{"compound": "α-cristobalite SiO2(101) slab bearing 4.9 single silanols (≡Si-OH) per square nanometer of surface", "system": "band of the O-H stretch of weakly hydrogen-bonded OH bonded to Hf and Si (one mode per cell) at the reacting site after the step Ta-O-H* + HfCl4 → Ta-O-HfCl3* + HCl (earlier: TaCl5 binds at O-H and loses Cl as HCl, then H2O replaces the grafted group's Cl with OH, releasing HCl (four times)), 1.6 nm² cell", "method": "rev-vdW-DF2", "remark": "not checked against measurements; the product may have lower forms", "per-cell infrared absorption intensity for light polarized normal to the surface [km/mol]": 79}
{"compound": "distorted form of the adsorbate-free c-TaN(100) surface", "system": "intact adsorbed thiophene, coverage 0.65 per nm²", "method": "r2SCAN on r2SCAN+rVV10 geometries", "remark": "the thin slab distorts; the surface is metastable, as it has a lower form", "Φ (with adsorbate) [eV]": 3.27}
{"compound": "antipolar orthorhombic (Pbca) ZrO2 with La on 6.25% of the cation sites and compensating vacancies on 1.56% of the O sites", "system": "clamped to the polar phase's (111) plane at +1% biaxial strain, in its own lowest orientation, one quasi-random Zr30La2O63 cell", "method": "HSE06 on r2SCAN+rVV10 geometries", "remark": "not checked against measurements", "film energy relative to the polar orthorhombic phase (Pca2_1) film [meV per formula unit]": 0.2}
{"compound": "pristine mixed-dimer-terminated GaP(001)-2×4", "system": "neutral Si atom on Ga's site, 2.36 nm² cell", "method": "r2SCAN+rVV10", "remark": "this method missed its lab check; the reference's carrier lies at the surface, so it depends on that one's depth", "E_seg (layer 6 → top layer), negative if favorable [eV]": -0.38, "segregation energy from the sixth atomic layer to the second atomic layer (a fourfold site next to one cation) (negative if favourable) [eV]": -0.51, "segregation energy from the sixth atomic layer to the second atomic layer (a fourfold site next to two cations) (negative if favourable) [eV]": -0.53, "segregation energy from the sixth atomic layer to the second atomic layer (a threefold site next to one cation) (negative if favourable) [eV]": -0.32, "segregation energy from layer 6 to layer 4, negative if favorable [eV]": -0.38}
{"compound": "amorphous Ga-Zn-O with Ga:Zn = 1:2", "system": "O atom (bonded to 2 Ga and 1 Zn; 3.20 Å from the defect) at an O vacancy with one H 2.8 Å away (charge -1; as H on metal; the missing O was bonded to 3 Ga; the metals nearest to the vacant site are Ga at 1.5 Å, Ga at 1.6 Å, Ga at 2.5 Å, Zn at 3.3 Å and Zn at 3.7 Å)", "method": "r²SCAN", "remark": "such values missed their lab check; a learned potential made the glass; metals trap two of the electrons, and in HSE06 such forms are almost never as stable as charge +1", "oxygen-17 quadrupolar coupling C_Q [MHz]": 5.83, "EFG tensor asymmetry": 0.56}
{"compound": "intermediate in the aqueous oxidation of the Si-Si bond of SiH(OH)-SiH2 in the ring SiH(OH)(SiH2)5 (a cluster model of amorphous silicon) by H2O2", "system": "3 further explicit waters, etchant at 1 mol/L, multistep oxidation; at this point: adduct", "method": "B3LYP-D4/C-PCM", "distance between the central Si and the leaving Si [angstrom]": 2.442}
{"compound": "reaction Rh(MeCp)(chd)* → Rh(cyclo[C(CH2)CHCHCHCH])(chd)* + H* on Rh(211) precovered with 1.7 (MeCp) per nm²", "system": "1.78 nm² cell, chd: 1,3-cyclohexadiene", "method": "harmonic transition-state theory on rev-vdW-DF2", "remark": "this method missed its lab check on clean surfaces' barriers; the layer has a lower arrangement that the search missed; may be too fast, as any rise to the separated fragments isn't counted", "log10 of the reactive uptake coefficient at 300 °C, excluding site blocking by the layer": 0.0}
{"compound": "beta-gallium sesquioxide", "system": "Si at the Ga position neighboring Ti at the Ga position, charge +1, spin 1/2, on the Ga site with 4 O at a mean 1.84 Å and the Ga site with 6 O at a mean 2.00 Å, about Cs symmetry, nucleus: Ga with 6 O at 1.93 to 2.08 Å, 3.07 Å from the atom with the most spin, mean of 2 alike", "method": "HSE", "remark": "the isotropic part lacks core polarization", "A_iso(⁶⁹Ga) [MHz]": 123, "Ga-69 dipolar hyperfine constant A_dip (A∥ = A_iso + 2A_dip) [MHz]": 1.38}